Computed values

1. D019 Ni$_3$Sn: r2SCAN Ni-site V$_{zz}$ 0.72 ×10²¹ V/m², asymmetry parameter of the electric field gradient at Ni 0.12, Ni quadrupolar coupling constant C$_Q$ (absolute value) 2.81 MHz, highest zero-field quadrupole resonance frequency of the Ni nuclei 1.41 MHz, Sn-site V$_{zz}$ -1.38 ×10²¹ V/m², asymmetry parameter of the electric field gradient at Sn 0.00
2. Pd3Ag2Sb2 in R-3m: r2SCAN Ag-site V$_{zz}$ -4.24 ×10²¹ V/m², asymmetry parameter of the electric field gradient at Ag 0.00, Sb-site V$_{zz}$ 8.40 ×10²¹ V/m², asymmetry parameter of the electric field gradient at Sb 0.00, Sb quadrupolar coupling constant C$_Q$ (absolute value) 110 MHz, highest zero-field quadrupole resonance frequency of the Sb nuclei 33.1 MHz
3. rhombohedral lithium calcium chromium nitride (Li$_3$CaCrN$_3$) in R$\bar{3}$: r2SCAN N-site V$_{zz}$ 1.31 ×10²¹ V/m², asymmetry parameter of the electric field gradient at N 0.82, N quadrupolar coupling constant C$_Q$ (absolute value) 0.648 MHz, highest zero-field quadrupole resonance frequency of the N nuclei 0.619 MHz
4. LaIrPO in P4/nmm: r2SCAN O-site V$_{zz}$ 1.31 ×10²¹ V/m², asymmetry parameter of the electric field gradient at O 0.00, O quadrupolar coupling constant C$_Q$ (absolute value) 0.810 MHz, highest zero-field quadrupole resonance frequency of the O nuclei 0.243 MHz